First-principles data

amorphous indium gallium oxide (1:2 In:Ga) with one O replaced by N, at the oxygen site whose three bonds to gallium measured 1.86, 1.87 and 2.06 Å before defect formation
functional: hybrid DFT (HSE06)
remark: a learned potential made the glass; not checked against measurements, and a related check on crystals missed; a single hole may be bound too weakly; one site in one model
donor ionization energy (0/1+): 1.19 eV
acceptor level (1-/0) below Ec: 0.99 eV
donor level (0/1+) above Ev: 1.68 eV
acceptor ionization energy (1-/0): 1.87 eV

Ru(hcp)(0001) / a-W₅Si₃, about 10 Å, melt-quenched / Ru(hcp)(0001), mean over 3 small models, layers listed bottom up, close-packed rows aligned
functional: r2SCAN + Landauer transport
remark: this method missed its lab check on sharp joins of pure metals; a learned potential made the glass
areal resistance: 2.63 fΩ m²

one Kr atom on free-standing graphene with a six-atom hole (one ring), in its physisorption well
functional: HSE06-D3(BJ) on r2SCAN+rVV10 geometries
size of the largest atomic moment that opposes the main one (in its PAW sphere): 0.58 μB
size of the largest atomic moment (in its PAW sphere): 0.58 μB

free-standing Hf₀.₅Zr₀.₅O₂ slab (parent phase: polar orthorhombic Pca21, orientation: (110), cation layers: 8), 4 H₂O adsorbed for every 37 Å² of each face, alternately stacked Hf and Zr planes, polar direction parallel to c
functional: r2SCAN+rVV10
remark: not checked against measurements
layer-averaged cation Bader charge (cation layer 1 from the surface, mean of top and bottom): 2.69 e
layer-averaged cation Bader charge (cation layer 2 from the surface, mean of top and bottom): 2.67 e
layer-averaged cation Bader charge (cation layer 3 from the surface, mean of top and bottom): 2.68 e
layer-averaged cation Bader charge (cation layer 4 from the surface, mean of top and bottom): 2.67 e

gas-phase reaction CH3C(O)CHO → OCHCO + CH3
functional: rev-vdW-DF2//PBE0-D3(BJ)
remark: not checked against measurements
ΔH_298K of reaction: 318.5 kJ mol⁻¹

rocksalt MgO, Al interstitial defect (Alᵢ), in the lowest-energy configuration along its migration path
functional: hybrid DFT (HSE06)
remark: not checked against measurements
isotropic elastic dipole in charge state +3 with the Fermi level at the VBM (positive for lattice expansion): 28.6 eV

W(CO)6 adsorbed on bare Ru(0001), coverage 0.99 per nm², intact
functional: rev-vdW-DF2
remark: the same calculation in r2SCAN+rVV10 missed its lab check; at best metastable, as a reacted form is lower in r2SCAN+rVV10
adsorption energy (negative if bound): -3.36 eV

gas-phase dissociation AsH(NHMe)2 → AsH(NHMe) + NHMe
functional: ωB97M-V//ωB97X-D3(BJ)
remark: not checked against measurements
bond dissociation energy at 0 K: 2.57 eV

neutral O atom interacting with a neutral Ar atom in vacuum, energy: CM frame, scattering: classical, potential: repulsive part, state: lowest found
functional: scalar-relativistic CCSD(T)
remark: not checked against measurements
momentum-transfer cross section at 100 eV: 2.04 Å²
momentum-transfer cross section at 300 eV: 1.21 Å²
momentum-transfer cross section at 1000 eV: 0.529 Å²
momentum-transfer cross section at 3000 eV: 0.209 Å²

β-Si₃N₄ (P6₃/m), Bi dopant on a Si site (BiSi)
functional: G0W0@r2SCAN + r2SCAN relaxation energies
remark: spin-orbit coupling matters here, and is left out; a charge may not be stable; the host's gap may be too narrow; not converged with the cell's size; not checked against measurements
donor level (0/1+) above Ev: 2.14 eV
acceptor ionization energy (1-/0): 2.11 eV

diamond-cubic Ge, substitutional Ru (RuGe), energetically preferred configuration in each charge state
functional: DFT (r2SCAN)
relaxation volume (charge state -1, electron reservoir at the VBM): -0.8 Å³
relaxation volume in charge state -1 with the Fermi level at the conduction band minimum: -8.3 Å³
lowest (most negative or least positive) strain derivative of the formation energy among defect orientations, (001) biaxial tension, charge state -1, Fermi level at the valence band maximum: -18 meV/%
maximum dE_f/dε over defect orientations for biaxial tensile strain in the (001) plane, q = -1, EF at the VBM: 16 meV/%
minimum ∂E_form/∂ε over orientations, uniaxial tension along [110] with lateral relaxation, charge state -1, Fermi level at Ev: -22 meV/%
upper limit over orientations of the formation energy vs. tensile strain slope, uniaxial stress along [110], charge -1, Fermi energy at the valence band edge: 8 meV/%

CuAl (C2/m), randomly placed Al atoms on Cu sites, 12.0 per 100 lattice sites, or 24% of the Cu sites
functional: DFT (PBEsol)
root mean square deviation (RMSD) of atomic positions from the lattice sites: 0.20 angstrom
largest principal strain against the perfect crystal at equal volume (in any cell, uncertain by up to 2 points): 1.8 %